Relaxed structures from a DFT study of an extra F atom in amorphous W2C

They can include metastable forms, forms that only their symmetry keeps from distorting, and reference structures, such as a clean host or a free molecule. Many lattices were held, and may come from another functional. Learned potentials proposed many of the starting structures, and made any amorphous part.

A cell of the glass after its guest was taken out (36 C and 72 W atoms), relaxed in r2SCAN:
108
Lattice="11.3726 0.0574 -0.1 0.0563 11.128 -0.2936 -0.1021 -0.2895 10.8231" pbc="T T T"
C 6.988 8.028 -0.223
C 9.804 10.726 -0.177
W 11.119 6.881 -0.061
W 9.035 8.672 -0.137
W 0.95 2.988 -0.013
C 0.46 4.92 0.007
C 1.582 11.044 -0.031
W 2.687 5.572 0.14
W 5.566 1.887 0.159
W 8.052 3.184 0.228
W 6.226 9.915 0.354
W 5.443 4.713 0.539
W 3.3 9.746 0.533
W 0.198 9.723 0.658
C 9.105 6.628 0.901
C 3.406 7.53 0.875
W 10.074 1.5 1.022
W 9.99 4.6 1.106
W 3.329 3.136 1.237
C 6.513 3.239 1.633
W 7.343 7.694 1.897
C 4.756 10.04 1.916
W 8.962 10.283 1.945
W 1.644 7.703 1.975
W 1.618 0.85 2.07
C 1.362 2.891 2.114
W 0.991 4.918 2.205
C 5.663 6.341 2.182
W 7.19 1.305 2.262
W 7.562 5.102 2.251
W 10.188 7.673 2.463
W 4.234 0.902 2.601
W 3.703 5.573 2.725
W 4.473 8.131 2.726
C 9.248 1.286 2.915
W 6.425 10.21 3.108
W 0.349 10.018 3.328
W 5.394 3.345 3.407
C 2.523 10.767 3.425
W 11.189 2.507 3.466
C 8.438 6.593 3.658
W 10.102 5.275 3.836
C 0.654 7.864 3.75
C 9.857 9.378 3.783
W 2.6 3.298 3.908
W 8.61 3.046 3.955
C 6.972 4.435 4.051
W 8.063 8.602 4.283
W 6.097 6.357 4.389
C 4.158 1.769 4.478
C 0.643 4.268 4.458
C 3.8 7.026 4.487
W 1.666 6.188 4.622
W 2.451 8.855 4.619
W 9.088 0.164 4.731
C 11.118 0.81 4.813
W 4.284 10.725 4.804
W 6.325 1.293 5.01
W 1.796 1.026 5.111
W 10.822 8.081 5.312
C 8.303 1.922 5.641
W 4.041 5.126 5.71
C 9.13 4.472 5.762
C 6.733 7.872 5.782
W 6.925 3.84 5.984
W 8.54 6.515 5.981
W 6.775 10.012 6.144
W 10.364 2.431 6.203
W 4.623 8.072 6.24
W 11.107 5.431 6.305
W 0.143 10.646 6.329
W 1.652 3.656 6.408
W 4.067 2.429 6.458
C 2.064 5.752 6.749
C 4.824 10.124 6.867
W 2.8 10.773 7.012
C 6.046 2.193 7.1
W 1.62 7.854 7.128
C 11.112 8.962 7.324
W 7.882 1.377 7.523
W 6.26 5.942 7.529
C 4.565 4.417 7.674
C 10.464 0.851 7.773
C 11.088 3.665 7.779
W 9.01 4.46 7.935
W 1.16 1.796 8.148
C 7.525 10.553 8.072
C 3.308 1.48 8.241
W 3.531 6.207 8.215
C 8.257 6.505 8.156
W 10.187 7.372 8.267
C 5.255 7.565 8.292
W 5.285 0.665 8.449
W 9.737 10.141 8.449
W 7.344 8.431 8.6
W 6.268 3.549 8.839
W 1.038 5.091 8.789
W 4.125 9.214 8.805
W 1.127 9.876 8.934
C 8.17 2.827 9.006
W 3.498 3.372 9.21
W 10.103 2.216 9.253
W 1.889 7.619 9.91
C 4.69 10.777 10.077
W 2.886 0.753 10.225
W 7.622 5.773 10.168
W 7.73 0.033 10.37
W 4.889 7.08 10.404

A cell of the glass after its guest was taken out (36 C and 72 W atoms), relaxed in r2SCAN:
108
Lattice="11.3726 0.0574 -0.1 0.0563 11.128 -0.2936 -0.1021 -0.2895 10.8231" pbc="T T T"
C 7.003 8.05 -0.22
W 9.064 8.704 -0.177
C 9.826 10.722 -0.185
W 11.114 6.887 -0.072
C 1.567 11.072 -0.058
W 0.917 2.99 0.005
C 0.467 4.927 0.011
W 5.571 1.894 0.146
W 2.682 5.583 0.125
W 8.064 3.188 0.188
W 6.225 9.928 0.362
W 5.454 4.734 0.532
W 3.299 9.767 0.505
W 0.222 9.733 0.67
C 9.113 6.646 0.892
C 3.403 7.533 0.881
W 10.042 1.488 1.046
W 9.988 4.597 1.088
W 3.332 3.159 1.228
C 6.537 3.25 1.604
W 7.338 7.699 1.88
C 4.743 10.043 1.921
W 1.635 7.725 1.978
W 8.95 10.286 1.962
W 1.63 0.847 2.076
C 1.398 2.901 2.106
W 7.174 1.298 2.22
W 0.986 4.933 2.209
W 7.574 5.114 2.226
C 5.648 6.35 2.155
W 10.176 7.682 2.457
W 4.238 0.901 2.6
W 3.702 5.572 2.742
W 4.453 8.138 2.726
C 9.227 1.228 2.949
W 6.423 10.212 3.112
W 0.337 10.071 3.346
W 11.181 2.505 3.387
W 5.406 3.351 3.37
C 2.499 10.805 3.466
C 8.445 6.595 3.637
W 10.1 5.27 3.811
C 0.657 7.907 3.756
C 9.843 9.378 3.773
W 8.587 3.031 3.882
W 2.606 3.295 3.899
C 6.974 4.439 4.027
W 8.049 8.585 4.277
C 0.636 4.265 4.445
W 6.096 6.339 4.368
C 4.171 1.79 4.47
C 3.79 7.04 4.492
W 1.644 6.211 4.63
W 2.442 8.871 4.637
C 11.087 0.884 4.845
W 4.271 10.725 4.809
W 9.098 0.123 4.88
W 6.316 1.288 4.993
W 1.749 1.046 5.164
W 10.809 8.111 5.316
C 8.284 1.963 5.588
W 4.023 5.138 5.718
C 9.136 4.487 5.769
C 6.729 7.848 5.782
W 6.941 3.817 5.957
W 8.544 6.513 5.987
W 10.331 2.553 6.108
W 6.767 10.005 6.132
W 4.632 8.055 6.245
W 11.089 5.444 6.317
W 0.087 10.673 6.338
W 1.654 3.693 6.37
W 4.064 2.445 6.464
C 2.062 5.77 6.751
C 4.809 10.09 6.868
W 2.819 10.801 7.019
C 6.047 2.19 7.08
W 1.609 7.868 7.155
C 11.095 8.949 7.34
W 7.905 1.323 7.449
W 6.241 5.921 7.494
C 4.572 4.433 7.688
C 11.037 3.587 7.822
W 9.005 4.433 7.955
C 8.226 6.505 8.14
C 7.429 10.542 8.086
W 1.222 1.82 8.187
W 3.516 6.221 8.223
C 3.343 1.5 8.264
W 10.162 7.343 8.266
C 5.239 7.53 8.319
W 9.607 10.188 8.276
W 5.294 0.645 8.421
C 11.09 0.429 8.458
W 7.242 8.393 8.595
W 6.293 3.526 8.808
W 1.01 5.077 8.78
W 4.11 9.204 8.803
W 1.1 9.94 8.858
C 8.177 2.769 8.962
W 10.085 2.083 9.191
W 3.511 3.404 9.214
W 1.887 7.617 9.927
C 4.703 10.779 10.056
W 7.671 5.8 10.157
W 2.904 0.778 10.258
W 7.759 0.033 10.369
W 4.909 7.087 10.431

A cell of the glass with one added F atom (36 C, 1 F and 72 W atoms), relaxed in r2SCAN:
109
Lattice="11.3726 0.0574 -0.1 0.0563 11.128 -0.2936 -0.1021 -0.2895 10.8231" pbc="T T T"
C 7.005 8.053 -0.212
W 9.068 8.665 -0.199
C 9.81 10.694 -0.167
W 11.143 6.849 -0.064
W 0.918 2.961 -0.002
C 0.476 4.894 0.002
C 1.546 11.066 -0.048
W 2.699 5.571 0.117
W 5.552 1.927 0.154
W 8.037 3.188 0.188
W 6.184 9.952 0.392
W 3.265 9.758 0.496
W 5.442 4.734 0.553
W 0.211 9.702 0.694
C 3.403 7.537 0.842
C 9.071 6.59 0.876
W 10.084 1.476 0.966
W 9.987 4.536 1.073
W 3.324 3.144 1.213
C 6.56 3.246 1.632
W 7.367 7.766 1.883
W 8.969 10.271 1.892
W 1.651 7.727 1.965
C 4.707 10.051 1.958
W 1.583 0.818 2.101
C 1.397 2.879 2.103
C 5.669 6.366 2.118
W 0.987 4.911 2.2
W 7.589 5.148 2.211
W 7.197 1.274 2.261
W 10.196 7.548 2.399
W 4.268 0.902 2.527
W 4.461 8.131 2.69
C 9.263 1.337 2.835
W 3.719 5.552 2.751
W 6.448 10.135 3.137
W 11.147 2.521 3.357
W 5.402 3.342 3.382
W 0.183 10.001 3.434
C 2.326 10.749 3.458
C 8.437 6.604 3.663
C 0.63 7.915 3.719
W 10.116 5.261 3.807
W 8.57 3.102 3.866
W 2.621 3.253 3.873
C 6.948 4.476 4.012
W 6.154 6.421 4.323
W 8.339 8.643 4.258
C 4.161 1.738 4.418
C 0.647 4.26 4.421
C 3.796 7.045 4.479
W 9.002 0.244 4.631
W 1.678 6.182 4.574
W 2.453 8.837 4.622
C 11.048 0.923 4.836
W 4.261 10.705 4.758
W 6.299 1.265 4.975
C 9.999 9.707 4.976
W 1.699 1.011 5.173
W 10.888 7.954 5.34
C 8.259 1.984 5.569
C 6.783 7.98 5.552
C 9.156 4.445 5.723
W 4.054 5.131 5.683
W 6.903 3.828 5.933
W 8.549 6.466 5.941
W 10.295 2.491 6.115
W 4.654 8.065 6.227
W 6.725 10.029 6.15
W 1.677 3.669 6.318
W 11.105 5.363 6.313
W 0.018 10.601 6.343
W 4.051 2.42 6.414
C 2.093 5.737 6.715
C 4.813 10.151 6.837
W 2.825 10.773 6.994
C 6.023 2.185 7.069
W 1.618 7.822 7.138
F 8.55 9.036 7.114
W 7.91 1.386 7.468
W 6.268 5.923 7.489
C 11.109 8.912 7.483
C 4.57 4.42 7.65
C 11.037 3.567 7.802
W 9 4.433 7.897
C 8.235 6.567 8.112
C 7.282 10.715 8.149
C 3.303 1.498 8.24
W 1.203 1.816 8.193
W 3.536 6.216 8.194
W 10.263 7.223 8.304
C 5.227 7.531 8.294
W 9.674 10.266 8.424
C 11.141 0.423 8.483
W 5.272 0.72 8.469
W 7.079 8.494 8.657
W 6.285 3.57 8.806
W 1.033 5.012 8.769
W 4.151 9.242 8.819
W 1.15 9.924 8.87
C 8.167 2.827 8.967
W 10.066 2.093 9.177
W 3.518 3.397 9.18
W 1.897 7.582 9.906
W 7.699 5.795 10.114
C 4.682 10.807 10.1
W 2.885 0.778 10.249
W 7.724 0.045 10.41
W 4.918 7.077 10.409

A cell of the glass with one added F atom (36 C, 1 F and 72 W atoms), relaxed in r2SCAN:
109
Lattice="10.9938 0.3167 0.0401 0.3125 11.2104 0.1088 0.0412 0.1099 11.1467" pbc="T T T"
C 1.733 2.666 0.128
C 5.29 8.793 0.318
W 10.347 5.247 0.577
W 4.295 6.843 0.601
W 10.552 9.694 0.637
C 8.664 10.73 0.564
C 9.503 3.222 0.768
W 1.248 0.291 0.894
W 8.355 6.972 0.901
W 3.602 2.025 1.01
C 5.573 2.509 1.041
W 2.371 4.663 0.972
W 6.58 0.534 1.057
W 9.582 1.127 1.28
C 6.303 6.127 1.261
W 1.682 7.297 1.338
C 1.566 9.413 1.251
W 7.449 3.125 1.365
W 5.058 4.421 1.709
W 3.632 9.603 1.697
C 4.904 11.332 1.919
W 0.989 2.606 2.144
W 6 8.049 2.326
W 8.309 9.679 2.298
C 3.631 7.739 2.473
C 9.516 5.684 2.656
C 7.981 7.652 2.839
W 9.499 3.603 2.929
W 10.216 7.737 2.862
W 0.722 5.128 3.006
W 5.424 1.93 3.113
W 2.882 0.49 3.19
W 7.183 5.653 3.259
W 1.095 9.543 3.273
W 8.023 0.993 3.454
W 3.333 6.089 3.521
W 10.827 1.108 3.75
W 5.926 10.536 3.729
C 7.214 2.875 3.765
W 3.178 3.306 3.846
C 5.104 4.964 3.774
C 1.581 1.863 4.198
C 8.087 10.19 4.315
W 3.556 8.839 4.372
C 5.702 8.572 4.455
C 1.883 5.007 4.652
W 7.856 8.191 4.719
W 9.555 5.672 4.841
W 1.008 7.11 5.04
C 9.917 7.761 4.99
C 9.255 0.837 5.132
W 5.397 6.622 5.139
W 10.199 9.834 5.088
W 0.52 3.386 5.187
W 5.877 3.705 5.306
C 7.625 4.989 5.29
W 8.737 2.948 5.353
C 1.723 9.034 5.492
W 4.315 0.977 5.575
W 1.926 11.104 5.605
C 3.559 2.93 5.935
W 7.697 11.371 6.112
W 2.866 4.869 6.394
C 6.002 1.676 6.529
W 5.491 9.457 6.456
F 7.913 7.178 6.551
W 3.163 7.672 6.756
W 10.072 0.903 6.973
C 5.266 7.589 7.204
C 7.437 9.644 7.207
W 1.893 2.121 7.295
C 1.132 4.139 7.253
W 7.602 4.977 7.343
W 0.495 6.205 7.519
W 0.834 9.001 7.464
C 1.438 11.248 7.581
W 4.679 2.861 7.727
W 10.148 3.809 7.695
W 7.557 2.328 7.763
W 5.122 5.65 7.844
W 3.588 10.754 8.062
C 10.173 8.071 8.196
W 9.209 9.928 8.216
W 7.132 7.903 8.312
C 2.889 8.729 8.495
C 9.552 2.104 8.732
W 6.531 10.909 8.725
C 6.362 3.93 8.818
C 4.582 0.942 8.915
W 9.285 6.288 9.136
W 1.453 4.229 9.401
W 2.474 6.748 9.446
W 4.842 8.459 9.361
W 0.678 11.112 9.463
W 2.835 1.831 9.638
C 10.335 4.569 9.711
W 8.559 0.623 9.831
C 4.621 6.354 9.754
W 8.407 3.696 10.021
W 5.861 2.162 10.103
W 4.095 4.378 10.123
C 7.703 7.419 10.161
W 10.989 7.917 10.172
W 10.869 2.584 10.425
W 6.631 5.555 10.39
W 2.302 9.447 10.37
W 7.329 9.439 10.77
W 4.781 10.915 10.815
C 1.133 5.998 10.924

A cell of the glass after its guest was taken out (36 C and 72 W atoms), relaxed in r2SCAN:
108
Lattice="10.9938 0.3167 0.0401 0.3125 11.2104 0.1088 0.0412 0.1099 11.1467" pbc="T T T"
C 1.739 2.693 0.13
C 5.308 8.786 0.296
C 8.651 10.714 0.543
W 10.321 5.278 0.587
W 4.302 6.854 0.609
W 10.546 9.679 0.646
C 9.531 3.236 0.787
W 8.355 7.03 0.838
W 1.234 0.281 0.904
W 3.608 2.035 1.016
C 5.58 2.525 1.037
W 2.383 4.678 0.992
W 6.589 0.528 1.056
C 6.323 6.165 1.24
C 1.572 9.411 1.25
W 9.567 1.128 1.262
W 7.463 3.133 1.359
W 1.691 7.301 1.352
W 5.086 4.443 1.744
W 3.644 9.602 1.687
C 4.906 11.332 1.907
W 0.968 2.616 2.134
W 6.033 8.052 2.307
W 8.318 9.665 2.29
C 3.644 7.746 2.488
C 9.551 5.691 2.766
C 8.003 7.646 2.855
W 10.21 7.745 2.91
W 9.483 3.634 2.965
W 0.729 5.138 3.031
W 5.42 1.933 3.121
W 2.876 0.498 3.186
W 7.258 5.658 3.217
W 1.094 9.541 3.272
W 8.017 1.012 3.443
W 3.351 6.106 3.555
W 10.823 1.112 3.737
W 5.913 10.527 3.704
C 7.198 2.89 3.807
C 5.137 5.053 3.81
W 3.183 3.302 3.861
C 1.576 1.881 4.179
C 8.069 10.223 4.278
C 5.706 8.543 4.436
W 3.546 8.839 4.383
C 1.902 5.011 4.666
W 7.861 8.229 4.8
W 9.55 5.725 4.964
C 9.246 0.876 5.122
W 1.008 7.122 5.054
C 9.898 7.783 5.095
W 10.219 9.854 5.095
W 0.525 3.395 5.197
W 5.829 3.678 5.311
C 7.514 5.226 5.29
W 5.624 6.589 5.285
W 8.71 2.953 5.358
C 1.717 9.047 5.497
W 4.302 0.917 5.593
W 1.912 11.116 5.594
C 3.629 2.934 5.919
W 7.712 11.321 6.094
W 2.862 4.849 6.417
W 5.449 9.434 6.407
C 6.004 1.555 6.615
W 3.151 7.621 6.761
W 10.049 0.917 6.971
C 7.485 9.503 7.036
C 5.198 7.589 7.233
W 1.891 2.094 7.31
C 1.138 4.109 7.268
W 7.551 4.989 7.296
W 0.512 6.18 7.52
W 0.817 9.019 7.468
C 1.422 11.244 7.574
W 4.672 2.811 7.744
W 10.137 3.823 7.683
W 7.543 2.347 7.765
W 5.075 5.629 7.876
W 7.115 7.807 8.106
W 3.551 10.747 8.089
C 10.195 8.069 8.174
W 9.191 9.909 8.184
C 2.891 8.695 8.503
W 6.487 10.905 8.585
C 9.549 2.117 8.734
C 4.568 0.916 8.926
C 6.322 3.929 8.868
W 9.275 6.293 9.048
W 4.864 8.447 9.342
W 1.461 4.214 9.412
W 2.474 6.723 9.486
W 0.679 11.125 9.458
W 2.828 1.809 9.655
C 10.322 4.598 9.71
W 8.54 0.628 9.806
C 4.613 6.349 9.778
W 8.401 3.707 10.017
W 5.888 2.111 10.103
C 7.693 7.427 10.053
W 4.132 4.343 10.15
W 10.976 7.91 10.161
W 10.871 2.594 10.424
W 6.634 5.585 10.366
W 2.295 9.425 10.361
W 7.343 9.44 10.678
W 4.812 10.905 10.805
C 1.117 5.991 10.94

A cell of the glass with one added F atom (36 C, 1 F and 72 W atoms), relaxed in r2SCAN:
109
Lattice="10.9938 0.3167 0.0401 0.3125 11.2104 0.1088 0.0412 0.1099 11.1467" pbc="T T T"
C 1.744 2.666 0.151
C 5.304 8.813 0.309
W 10.38 5.174 0.508
C 8.678 10.744 0.539
W 4.273 6.863 0.597
W 10.563 9.67 0.633
C 9.454 3.174 0.73
W 1.231 0.286 0.889
W 8.372 6.964 0.892
W 6.589 0.533 1.031
W 3.606 2.03 1.024
C 5.58 2.545 1.046
W 2.359 4.692 1.022
C 1.576 9.412 1.231
W 9.57 1.131 1.303
W 7.461 3.168 1.341
C 6.287 6.161 1.26
W 1.697 7.291 1.376
W 5.027 4.442 1.729
W 3.641 9.602 1.666
C 4.915 11.345 1.896
W 0.976 2.605 2.131
W 5.981 8.068 2.307
W 8.347 9.712 2.298
C 9.558 5.744 2.52
C 3.664 7.745 2.479
C 7.983 7.665 2.772
W 9.498 3.68 2.955
W 0.678 5.134 3.005
W 10.215 7.769 2.982
W 5.45 1.959 3.114
W 7.278 5.442 3.075
W 2.879 0.481 3.162
W 1.069 9.565 3.257
W 7.976 1.104 3.439
W 3.354 6.09 3.53
W 10.808 1.123 3.723
C 7.244 3.145 3.739
W 5.937 10.57 3.71
W 3.203 3.299 3.83
C 5.109 4.963 3.814
C 1.61 1.843 4.16
W 3.599 8.837 4.34
C 8.057 10.295 4.266
C 5.732 8.537 4.429
C 1.907 4.954 4.612
W 7.773 8.207 4.626
W 1.148 7.115 4.886
W 9.547 5.714 4.99
C 9.26 0.804 5.096
W 0.582 3.319 5.141
C 7.579 6.088 5.145
W 10.265 9.875 5.079
W 8.768 2.919 5.336
W 5.786 3.562 5.331
W 5.574 6.512 5.263
C 1.716 9.054 5.438
W 4.322 0.957 5.588
W 1.927 11.1 5.572
C 3.665 2.93 5.92
F 9.15 8.331 6.088
W 7.715 11.353 6.096
W 2.908 4.852 6.371
W 5.454 9.433 6.42
C 6 1.536 6.667
W 3.144 7.601 6.723
W 10.046 0.918 6.973
C 9.587 5.767 7.043
W 7.639 5.052 7.059
C 1.18 4.128 7.21
C 5.183 7.578 7.218
C 7.389 9.635 7.191
W 1.915 2.091 7.277
W 0.477 6.222 7.344
W 0.905 9.066 7.44
C 1.431 11.268 7.552
W 7.568 2.428 7.707
W 10.231 3.751 7.652
W 4.665 2.823 7.793
W 5.124 5.608 7.87
W 3.542 10.777 8.084
W 7.025 7.859 8.211
W 9.161 9.88 8.232
C 10.371 8.162 8.27
C 2.884 8.727 8.463
W 6.469 11.017 8.621
C 9.534 2.116 8.733
C 6.395 3.984 8.736
C 4.537 0.976 8.97
W 9.224 6.351 9.045
W 1.412 4.331 9.326
W 4.833 8.508 9.369
W 2.509 6.79 9.464
W 0.719 11.178 9.453
W 2.797 1.851 9.648
C 10.269 4.615 9.653
W 8.587 0.581 9.757
C 4.589 6.345 9.758
W 8.353 3.757 9.956
W 5.886 2.216 10.138
C 7.703 7.436 10.115
W 3.989 4.365 10.158
W 10.997 7.863 10.207
W 6.592 5.613 10.345
W 10.876 2.672 10.417
W 2.272 9.452 10.35
W 7.338 9.449 10.723
W 4.799 10.941 10.808
C 1.153 5.979 10.925

A cell of the glass after its guest was taken out (36 C and 72 W atoms), relaxed in r2SCAN:
108
Lattice="10.9938 0.3167 0.0401 0.3125 11.2104 0.1088 0.0412 0.1099 11.1467" pbc="T T T"
C 1.75 2.653 0.136
C 5.326 8.8 0.32
W 10.364 5.181 0.51
C 8.675 10.735 0.538
W 4.291 6.87 0.619
C 9.485 3.185 0.743
W 10.548 9.647 0.666
W 1.217 0.292 0.894
W 8.38 7.003 0.946
W 6.591 0.543 1.014
W 3.621 2.035 1.011
C 5.587 2.575 1.01
W 2.359 4.693 1.016
C 1.57 9.419 1.241
W 9.569 1.142 1.287
W 7.462 3.198 1.33
C 6.312 6.177 1.277
W 1.694 7.29 1.363
W 3.645 9.608 1.649
W 5.036 4.464 1.75
C 4.911 11.354 1.868
W 0.978 2.62 2.128
W 8.306 9.687 2.287
W 6 8.053 2.374
C 9.558 5.782 2.533
C 3.631 7.761 2.483
C 7.984 7.703 2.906
W 9.501 3.705 2.965
W 0.668 5.161 3.02
W 5.454 1.978 3.094
W 7.305 5.487 3.094
W 10.189 7.823 3.076
W 2.89 0.492 3.163
W 1.072 9.574 3.252
W 7.977 1.129 3.403
W 3.356 6.109 3.546
W 10.815 1.12 3.728
C 7.242 3.152 3.739
W 5.919 10.588 3.671
W 3.207 3.312 3.838
C 5.121 4.99 3.828
C 1.616 1.855 4.144
C 8.038 10.362 4.203
W 3.572 8.853 4.344
C 5.712 8.57 4.449
C 1.909 4.976 4.623
W 1.126 7.131 4.939
W 7.784 8.37 4.855
W 9.557 5.754 5.036
C 9.235 0.833 5.079
W 0.583 3.321 5.131
W 10.181 9.894 5.052
C 7.611 6.178 5.175
W 8.753 2.929 5.325
W 5.787 3.563 5.332
W 5.6 6.531 5.279
C 1.688 9.074 5.423
W 4.317 0.937 5.585
W 1.921 11.113 5.571
C 3.669 2.925 5.914
W 7.691 11.3 6.064
W 2.9 4.842 6.384
W 5.443 9.41 6.408
C 6.018 1.539 6.626
W 3.149 7.607 6.746
W 10.056 0.916 6.936
C 7.5 9.45 6.997
W 7.637 5.058 7.054
C 9.588 5.761 7.069
C 1.18 4.114 7.209
C 5.185 7.572 7.242
W 1.905 2.072 7.292
W 0.479 6.217 7.386
W 0.817 9.026 7.397
W 10.232 3.743 7.636
C 1.426 11.242 7.554
W 7.567 2.416 7.695
W 4.671 2.806 7.781
W 5.127 5.599 7.884
W 3.527 10.745 8.106
W 7.071 7.824 8.173
C 10.264 8.117 8.228
W 9.18 9.899 8.159
C 2.876 8.7 8.485
W 6.495 10.967 8.535
C 9.538 2.098 8.713
C 6.406 3.975 8.738
C 4.575 0.939 8.935
W 9.225 6.316 9.07
W 1.434 4.289 9.329
W 4.855 8.471 9.369
W 0.676 11.138 9.438
W 2.499 6.768 9.494
W 2.822 1.82 9.642
W 8.572 0.575 9.75
C 10.284 4.587 9.655
C 4.594 6.33 9.777
W 8.365 3.726 9.956
W 5.905 2.173 10.101
C 7.709 7.428 10.127
W 4.003 4.35 10.167
W 10.986 7.88 10.178
W 10.881 2.643 10.397
W 6.606 5.626 10.355
W 2.269 9.43 10.355
W 7.348 9.434 10.701
W 4.828 10.913 10.783
C 1.125 5.98 10.92
